Calculated properties

| crystal | system | theory | remark | Zn 1s XPS binding energy shift (initial-state approximation) referenced to the mean of all Zn sites in the defect-free film [eV] | Zn 1s BE shift (initial state only, same atom, defective minus pristine) [eV] |
|---|---|---|---|---|---|
| amorphous In-Ga-Zn oxide (In:Ga:Zn = 1:3:6) | Zn atom (bonded to 4 O and 1 H; to 4 O without the defect; 1.84 Å from the defect) at interstitial H (charge -1; as H on metal; nearest metals Zn at 1.6 Å, Zn at 1.8 Å, Zn at 2.6 Å, Ga at 2.9 Å and Ga at 3.4 Å) | r²SCAN | not checked against measurements; a learned potential made the glass; usually not the lowest form at this charge; includes a lasting rearrangement of the glass; without the cell's charged background, about 0.2 eV higher per unit of positive charge; with the core hole its sign may differ | 0.01 | -0.03 |